DFT results

| Compound | Space group | Functional | ΔHf [eV/atom] |
|---|---|---|---|
| tetragonal SrMg2Cd2 | I4/mmm, no. 139 | r2SCAN+rVV10 | -0.22 |
| rhombohedral LiCaYIr3 | R3m, no. 160 | r2SCAN | -0.55 |
| tetragonal InI2F | I4/m, no. 87 | r2SCAN+rVV10 | -1.21 |
| LiMnSb | P4/nmm | r2SCAN+rVV10 | -0.38 |
| tetragonal OsIrAlB2 | P4/nmm, no. 129 | r2SCAN | -0.45 |
| rhombohedral BiInSe2S | R3m, no. 160 | HSE06+D3 | -0.53 |
| monoclinic Li3PH(BH4) | Cm, no. 8 | r2SCAN+rVV10 | -0.43 |
| Ti3Nb3HgIn | Pmm2 | r2SCAN | -0.11 |
| orthorhombic NaCa2Cu3Sb3 | Pmmn, no. 59 | r2SCAN | -0.59 |
| triclinic MgMo3SeS3 | P1, no. 1 | r2SCAN | -0.94 |
| tetragonal CaZn2Si2 | I4/mmm, no. 139 | r2SCAN | -0.34 |
| rhombohedral MgCd2TeO6 | R3, no. 146 | r2SCAN | -1.65 |
| cubic Ra2BeF6 | Fm-3m, no. 225 | r2SCAN | -3.83 |
| CsRb2LuF6 | Fm-3m | r2SCAN | -3.45 |
| trigonal SbAs3Te6 | P3m1, no. 156 | optB86b-vdW | -0.02 |
| rhombohedral CuRhO2 | R-3m, no. 166 | LDA | -0.85 |